We ran rev-vdW-DF2 on the reaction NbH(Cp)* → Nb(Cp)* + H* on Si-terminated NbSi2(10-12) and found that its Nb-H distance in the transition state (breaking bond) is 2.56 Å, its magnitude of the transition state's imaginary frequency (rigid slab) is 471 cm-1, its net Bader charge on the adsorbate in the transition state is 0.16 e and its zero-point correction to the forward barrier is -0.07 eV.